DFT results

tetragonal SnLaMg(100) surface (space group P4/nmm, tetragonal) (13.8 Å thick film) was studied in DFT (PBEsol), where its DOS within ~0.2 eV of E_F equals 0.855 states/eV per atom.